Calculated properties

When monoclinic lithium orthogermanate (space group #5) is calculated with HSE06, the calculated E_g^dir is 6.09 eV. When orthorhombic FeLi2F4 (space group #65) is calculated with PBE, the D_calc is 3.04 g/cm³, the energy relative to the most stable decomposition products is 55 meV atom⁻¹ and the cohesive energy per atom is 4.31 eV atom⁻¹. We ran r2SCAN on Ba15Ni2P2 (space group Immm) and found that its largest atomic magnetic moment is 0.48 μB, its μ_0M_s is 0.01 T, its unsigned degree of spin polarisation at E_F is 18 % and its energy by which FM order is favored over the best competing order is 16 meV per magnetic atom. When ThCo2Si2 (space group I4/mmm) is calculated with r2SCAN, the formation energy is -0.7 eV atom⁻¹.